First-principles data

Task: estimate the r2SCAN result for YCoNiB2 [I-4m2].
Answer: mean Bader atomic volume of yttrium 13.7 Å^3, mean Bader atomic volume of cobalt 11.3 Å^3, mean Bader atomic volume of nickel 11.3 Å^3 and mean Bader atomic volume of boron 11.2 Å^3

Task: estimate the r2SCAN result for Ti4V2Ga3 [C2/m, monoclinic].
Answer: mean Bader atomic volume of titanium 12.8 Å^3, mean Bader atomic volume of vanadium 14.2 Å^3 and mean Bader atomic volume of gallium 20.0 Å^3

Task: estimate the r2SCAN result for La2Rh2In [Immm].
Answer: mean Bader atomic volume of lanthanum 22.5 Å^3, mean Bader atomic volume of rhodium 24.4 Å^3 and mean Bader atomic volume of indium 23.9 Å^3

Q: What does r2SCAN+U+rVV10 give for Mg3CoCl8 [R-3m, rhombohedral]?
A: The mean Bader atomic volume of magnesium is 5.4 Å^3, the mean Bader atomic volume of cobalt is 10.6 Å^3 and the mean Bader atomic volume of chlorine is 29.3 Å^3.

Task: estimate the r2SCAN result for Sc4AuZn3 [P4/mmm, tetragonal].
Answer: mean Bader atomic volume of scandium 12.0 Å^3, mean Bader atomic volume of gold 28.4 Å^3 and mean Bader atomic volume of zinc 24.4 Å^3

Task: estimate the r2SCAN+rVV10 result for ULMOF-2 (Li2BPDC).
Answer: mean Bader atomic volume of lithium 3.2 Å^3, mean Bader atomic volume of hydrogen 5.8 Å^3, mean Bader atomic volume of carbon 9.9 Å^3 and mean Bader atomic volume of oxygen 17.6 Å^3

Q: What does r2SCAN give for VNi7 [Fm-3m]?
A: The mean Bader atomic volume of vanadium is 9.2 Å^3 and the mean Bader atomic volume of nickel is 10.9 Å^3.

Task: estimate the r2SCAN result for WRu2Pt4 [C2/m, monoclinic].
Answer: mean Bader atomic volume of tungsten 12.6 Å^3, mean Bader atomic volume of ruthenium 13.6 Å^3 and mean Bader atomic volume of platinum 15.9 Å^3

Q: What does r2SCAN give for MoGe [P2_13, cubic]?
A: The mean Bader atomic volume of molybdenum is 15.2 Å^3 and the mean Bader atomic volume of germanium is 15.5 Å^3.

Task: estimate the r2SCAN+rVV10 result for C7H7N5S [C2/c, monoclinic].
Answer: mean Bader atomic volume of carbon 9.2 Å^3, mean Bader atomic volume of hydrogen 5.1 Å^3, mean Bader atomic volume of nitrogen 13.4 Å^3 and mean Bader atomic volume of sulfur 31.2 Å^3

Task: estimate the r2SCAN+rVV10 result for C12H16N6O2 [C2/c, monoclinic].
Answer: mean Bader atomic volume of carbon 7.9 Å^3, mean Bader atomic volume of hydrogen 5.7 Å^3, mean Bader atomic volume of oxygen 13.2 Å^3 and mean Bader atomic volume of nitrogen 16.5 Å^3

Q: What does r2SCAN+rVV10 give for C16H10O2S [P-1, triclinic]?
A: The mean Bader atomic volume of carbon is 10.5 Å^3, the mean Bader atomic volume of hydrogen is 6.1 Å^3, the mean Bader atomic volume of oxygen is 17.6 Å^3 and the mean Bader atomic volume of sulfur is 26.1 Å^3.